Formula, Symmetry, Functional, Result
Au1 In2 La3 Mg3, P6̄2m, DFT-r2SCAN, density of states at the Fermi level with spin-orbit coupling 0.92 per eV per atom
Ca2 P3 Pd4, I4̄m2, DFT-r2SCAN, N(EF) 0.34 per eV per atom
Hf4 Rh5 Y1, P4/mmm, DFT-r2SCAN, spectral reflectance R(λ) at 450 nm 32 %; spectral reflectance R(λ) at 550 nm 42 %; spectral reflectance R(λ) at 633 nm 47 %; spectral reflectance R(λ) at 650 nm 48 %
At1 Se4 W1, P1̄, r2SCAN+rVV10, formation energy per atom -0.27 eV/atom
AlGePo, R-3m, r2SCAN+rVV10, Al–Ge nearest-neighbor distance 2.45 Å; Al–Po nearest-neighbor distance 2.75 Å
Cr1 Ge1 Hf1, P6̄2m, DFT-r2SCAN, theoretical band gap Eg 0.00 eV
La8 Ru1 Sn2, C2/m, DFT-r2SCAN, mean Bader charge on lanthanum atoms 0.74 e; mean Bader charge on ruthenium atoms -2.16 e; mean Bader charge on tin atoms -1.89 e
Na2RuH6, Cmcm, DFT-HSE06, theoretical band gap Eg 1.69 eV